When Bi5Ca2In (I4/mmm) is calculated with r2SCAN+rVV10, the bulk modulus B0 is 48 GPa.
When Hf6ZrTi2 (P6/mmm) is calculated with r²SCAN, the ε2^inter(3 eV) is 16 and the ε2^inter(5 eV) is 7.9.
We ran r²SCAN on Ag3Al2Ca2 (C2/m) and found that its zz component of the Ca electric-field-gradient tensor in its principal axis system is 1.48 ×10²¹ V/m², its Ca-site field-gradient asymmetry parameter is 0.77, its magnitude of the Ca quadrupole coupling constant is 1.46 MHz, its Ca NQR frequency ν_NQR (highest line) is 0.293 MHz, its zz component of the Al electric-field-gradient tensor in its principal axis system is -0.68 ×10²¹ V/m² and its Al-site field-gradient asymmetry parameter is 0.32.
When Pb3Zn3PoO6(PO4)2 (P321) is calculated with r2SCAN shifted to the HSE06 gap, the index of refraction at 589 nm for light polarized perpendicular to the c-axis is 2.03 and the refractive index for 589 nm light polarised parallel to the c-axis is 2.02.
We ran r²SCAN on HfRh4Sc2Y (R-3m) and found that its elastic shear modulus is 27.7 GPa, its Young's modulus of elasticity is 78.2 GPa, its Poisson coefficient is 0.41, its mass density is 9.05 g/cm³, its bulk modulus B is 145 GPa and its elastic anisotropy (universal index) is 3.2.
When Rb2PaMoO6 (I4/mmm) is calculated with HSE06, the magnitude of the largest Mo magnetic moment within atomic spheres is 0.49 μB.
We ran r2SCAN+rVV10 on K3PaSe4 (Cmmm) and found that its mean atoms-in-molecules (AIM) charge on K is 0.80 e, its mean atoms-in-molecules (AIM) charge on Pa is 2.18 e and its mean atoms-in-molecules (AIM) charge on Se is -1.14 e.
We ran r2SCAN+rVV10 on Cs2Na2NpS4 (C2/m) and found that its conduction-band effective mass is 8.40 m_e.